{"compound": "CaPdNi3B", "space_group": "P6/mmm", "method": "HISS", "electronic density of states near the Fermi level (within about 0.4 eV) [states/eV per atom]": 0.248}
{"compound": "Sr2NiPt5Ga8", "space_group": "I4/mmm", "system": "close pair", "method": "DFT-HSE06", "remark": "doubtful", "electronic density of states near the Fermi level (within about 0.4 eV) [states/eV per atom]": 0.333}
{"compound": "Rh2Cd5", "space_group": "Pbam", "system": "neutral Rh vacancy, 28-atom cell", "method": "DFT-r2SCAN", "electronic density of states near the Fermi level (within about 0.4 eV) [states/eV per atom]": 0.397}
{"compound": "C15 LaPt2", "system": "Pt-site Au, 1 in 16", "method": "DFT-r2SCAN", "electronic density of states near the Fermi level (within about 0.4 eV) [states/eV per atom]": 0.488}
{"compound": "Ti5Al2C2N", "space_group": "R-3m", "system": "Ti-site Hf (next to 3 C), 1 in 20", "method": "HISS", "electronic density of states near the Fermi level (within about 0.4 eV) [states/eV per atom]": 0.280}
{"compound": "Ta4W2Mo3", "space_group": "P-3m1", "system": "Ta-site Hf (next to 7 Mo, 4 Ta and 3 W), 25% Hf", "method": "AM05", "electronic density of states near the Fermi level (within about 0.4 eV) [states/eV per atom]": 0.795}
{"compound": "Hf2ZrSeTe5", "space_group": "P3m1", "system": "Hf-site Bi (next to 6 Te), 1 in 8", "method": "rVV10", "electronic density of states near the Fermi level (within about 0.4 eV) [states/eV per atom]": 0.292}
{"compound": "Ga2Mg5Bi", "space_group": "I4/mmm", "method": "DFT-PBEsol", "remark": "doubtful", "electronic density of states near the Fermi level (within about 0.4 eV) [states/eV per atom]": 0.333, "enthalpy of mixing ΔH_mix from the Pm-3m end members GaBi3 and GaMg3 [meV per atom]": -49.86}
{"compound": "Ta4CrFe3", "space_group": "P4/mmm", "system": "neutral C at an interstitial site, 32-atom cell", "method": "DFT-PBEsol", "electronic density of states near the Fermi level (within about 0.4 eV) [states/eV per atom]": 0.824, "spin polarization near the Fermi level [%]": 24.02, "total magnetic moment per cell [μB]": 6.219, "highest spin magnetic moment among all atomic sites [μB]": 1.160}
{"compound": "Cu6Zn5Al", "space_group": "C2/m", "system": "Cu-site Mn (next to 1 Al and 7 Zn), 1 in 18", "method": "r2SCAN+rVV10", "electronic density of states near the Fermi level (within about 0.4 eV) [states/eV per atom]": 0.227, "spin polarization near the Fermi level [%]": -3.76, "total magnetic moment per cell [μB]": 4.025, "highest spin magnetic moment among all atomic sites [μB]": 3.879}
{"compound": "Ba2SrAu", "space_group": "P4/mmm", "system": "Ba-site Ca, 1 in 16", "method": "HISS", "electronic density of states near the Fermi level (within about 0.4 eV) [states/eV per atom]": 0.889}
{"compound": "Y2IrNi3", "space_group": "R-3m", "system": "Ir-site Au, 1 in 4", "method": "BLYP", "electronic density of states near the Fermi level (within about 0.4 eV) [states/eV per atom]": 0.778}
{"compound": "phi-AgIn2", "space_group": "I4/mcm", "system": "Ni substituting for In, 1 in 16", "method": "MS0", "electronic density of states near the Fermi level (within about 0.4 eV) [states/eV per atom]": 0.390}
{"compound": "In2AlPAs2", "space_group": "P-3m1", "system": "neutral native P interstitial, 24-atom cell", "method": "LAK", "electronic density of states near the Fermi level (within about 0.4 eV) [states/eV per atom]": 0.197}
{"compound": "PdPt2NiGe2", "space_group": "P3m1", "method": "DFT-HSE06", "electronic density of states near the Fermi level (within about 0.4 eV) [states/eV per atom]": 0.269}
{"compound": "Ti3In", "space_group": "Pm-3m", "system": "In-site Au, 1 in 8", "method": "DFT-r2SCAN", "electronic density of states near the Fermi level (within about 0.4 eV) [states/eV per atom]": 1.220}
{"compound": "La2PdCu3Sn4", "space_group": "C222", "system": "Sn-site Al (site 2 of 3), 1 in 12", "method": "DFT-r2SCAN", "electronic density of states near the Fermi level (within about 0.4 eV) [states/eV per atom]": 0.423}
{"compound": "YZr11", "space_group": "P6/mmm", "system": "neutral Zr vacancy (next to 11 Zr), 36-atom cell", "method": "OFR2", "electronic density of states near the Fermi level (within about 0.4 eV) [states/eV per atom]": 1.276}
{"compound": "Sc2ZrNi4Si4", "space_group": "Immm", "method": "DFT-r2SCAN", "electronic density of states near the Fermi level (within about 0.4 eV) [states/eV per atom]": 0.484}
{"compound": "Sc3ZnAl2", "space_group": "P4/mmm", "system": "Zn-site Ga, 1 in 4", "method": "r2SCAN+D3(BJ)-ATM+SOC", "electronic density of states near the Fermi level (within about 0.4 eV) [states/eV per atom]": 0.491}
{"compound": "BaW4O12", "space_group": "Im-3m", "system": "O-site P, 1 in 24", "method": "DFT-r2SCAN", "electronic density of states near the Fermi level (within about 0.4 eV) [states/eV per atom]": 0.180}
{"compound": "ScHf2Si2", "space_group": "P4/mbm", "system": "Sn substituting for Si, 1 in 12", "method": "rVV10", "electronic density of states near the Fermi level (within about 0.4 eV) [states/eV per atom]": 0.802}
{"compound": "Au7Bi", "space_group": "Fm-3m", "method": "r2SCAN+rVV10", "electronic density of states near the Fermi level (within about 0.4 eV) [states/eV per atom]": 0.312}
{"compound": "orthorhombic CaMoO3", "system": "Ca-site Sb, 25% Sb", "method": "OFR2", "electronic density of states near the Fermi level (within about 0.4 eV) [states/eV per atom]": 0.488}
{"compound": "HfZr2MoN4", "space_group": "P3m1", "method": "optB88-vdW", "electronic density of states near the Fermi level (within about 0.4 eV) [states/eV per atom]": 0.522}
{"compound": "famatinite-type Cu3AsSe4", "system": "Cu-site Na (site 2 of 2), 1 in 15", "method": "BEEF-vdW", "electronic density of states near the Fermi level (within about 0.4 eV) [states/eV per atom]": 0.392}
{"compound": "Ga4N2AsSb", "space_group": "P-4m2", "method": "r2SCAN+SOC", "remark": "doubtful", "electronic density of states near the Fermi level (within about 0.4 eV) [states/eV per atom]": 0.170}
{"compound": "Y3Rh2AgIn3", "space_group": "P-62m", "system": "In-site Pb, 16.7% Pb", "method": "HSEsol", "electronic density of states near the Fermi level (within about 0.4 eV) [states/eV per atom]": 0.436}
{"compound": "TiIr7", "space_group": "Fm-3m", "system": "Rh substituting for Ir (next to 10 Ir and 2 Ti), 1 in 28", "method": "DFT-PBEsol", "electronic density of states near the Fermi level (within about 0.4 eV) [states/eV per atom]": 0.756}
{"compound": "Ta2WAlC2", "space_group": "P3m1", "system": "Ta-site Hf (site 3 of 4), 1 in 16", "method": "DFT-PBEsol", "remark": "doubtful: the cells may differ in a second way, such as a distortion that only some of them made, so their differences needn't come from the stated change", "electronic density of states near the Fermi level (within about 0.4 eV) [states/eV per atom]": 0.353}
{"compound": "Hf4Zr2TiN7", "space_group": "R3m", "method": "DFT (LDA)", "electronic density of states near the Fermi level (within about 0.4 eV) [states/eV per atom]": 0.338}
{"compound": "MgNiSi", "space_group": "Pnma", "system": "Ni-site Cu, 1 in 8", "method": "DFT-HSE06", "electronic density of states near the Fermi level (within about 0.4 eV) [states/eV per atom]": 0.284}